Computed values

formula & space group & case & theory & result \\
\hline
H6 La1 Na1 Ru1 & F-43m & - & PBEsol & static dielectric constant 12.3 \\
Bi1 In4 & P-3m1 & +1.6% uniaxial strain along [1-100], other dimensions held & PBEsol & density of states within about 0.2 eV of the Fermi level 0.432 states/eV per atom; energy relative to the unstrained cell 1.262 meV/atom; uniaxial stress, positive in tension 0.946 GPa \\
Ca2ZnO3 & Cmc21 & - & PET-OMat-S (machine-learned potential) & bulk modulus 90 GPa \\
ZrGeO4 & I41/amd & - & optPBE-vdW & electron effective mass 0.58 electron masses \\
Sc2 Se2 Te1 & Immm & at 2 GPa & HSE06 & calculated smallest direct gap 2.042 eV \\
Cd2 K1 Na2 Rb1 Te4 & C222 & - & PBEsol & bulk modulus 19 GPa \\
Cs1 Nb1 Rb2 Se3 Te1 & Cm & +3% uniaxial strain along [010] & r²SCAN+SOC & volume 40.4 Å³ per atom \\
Hf1 O8 Ti1 Zr2 & Cmm2 & - & PBEsol & formation energy -3.40 eV per atom \\
Al1 Ga4 In1 Sb6 & P3m1 & - & PBEsol & volume 29.7 Å³ per atom \\
MoIrGe & F-43m & on the lattice of TiIrGe & PBEsol & phonon-limited resistivity at 300 K 29.8 μΩ cm \\
K3Au2I & P4/mmm & - & r2SCAN & calculated smallest direct gap 1.896 eV \\
MoRh6Ga & P4/mmm & - & PBEsol & bulk modulus 274 GPa \\